Calculated properties

## periclase (magnesia), Cu$_{Mg}$, net magnetization 1 μB (q = 0), 0 μB (q = -1)
DFT (r2SCAN) results
remark: such energies were too low in their lab check
vertical emission energy for radiative electron capture at charge state 0: 1.28 eV
vertical optical ionization energy, electron to the conduction band, initial charge state -1: 3.87 eV
vertical emission energy for recombination of a valence band hole with the defect in charge state -1: 1.82 eV
vertical excitation energy from the VBM to the defect level, initial charge state 0: 4.41 eV